## ScInGaN3 in P2_1/m, (100) surface plane, 11.1 Å thick layer
GGA-PBE results
avg. NN distance rNN: 2.107 Å
film thickness (nucleus to nucleus): 10.03 Å
minimum atomic pair distance r_min: 1.938 Å

## ScNbSi4 in F222, (110) surface, 6.4 Å film
GGA-PBEsol results
avg. NN distance rNN: 2.472 Å
film thickness (nucleus to nucleus): 5.575 Å
minimum atomic pair distance r_min: 2.350 Å

## SnZrF6 in P2/c, two-dimensional crystal, layer count 1
rev-vdW-DF2 results
cleavage energy Ecl: 0.41 J/m²

## ordered Mg0.875Zn0.125O in Cmmm, neutral vacant Mg site (Va_Mg) (site 3 of 4), supercell of 64 atoms
RPBE results
calculated maximum gap around the Fermi energy: 3.772 eV
calculated gap between the highest occupied and lowest unoccupied levels: 0.000 eV

## TiTa3Mo4 in Cmm2, Hf substituting for Mo (site 4 of 4), 12.5% Hf
WC results
density of states within about 0.4 eV of the Fermi energy: 0.945 states/eV per atom

## TaWC in P3m1, neutral vacant Ta site (Va_Ta), 27-atom cell, μi = μi(pure element)
r²SCAN results
energy of formation: 4.31 eV

## In2GaAs3 in Cm, neutral antisite As on the Ga sublattice (As_Ga), -1% biaxial (001) strain, 30-atom supercell, elemental reference states
PET-OMAD-S (machine-learned potential) results
energy of formation: 1.68 eV

## ordered PtGe0.5Si0.5 in P2_1/m, (010) surface plane, 5.5 Å thick layer
GGA-PBEsol results
work function: 4.82 eV

## In3GaSe4 in Pm, sheet, 1 layer
PBE+D3(BJ) results
remark: doubtful
electron affinity: 4.37 eV

## CsKSBr3I3 in R3m
GGA-PBEsol results
remark: doubtful
electron effective mass: 0.27 m_0

## AuAgI2 in R3m, (11-20) surface plane, 9.1 Å thick layer
revPBE results
remark: doubtful: the cells may differ in a second way, such as a distortion that only some of them made, so their differences needn't come from the stated change
calculated E_gap: 2.00 eV

## Bi2InSbTe6, Sn-for-Bi substitution (Sn_Bi) (site 1 of 2) in a sheet, 1 out of 4
GGA-PBEsol results
remark: doubtful
work function: 4.75 eV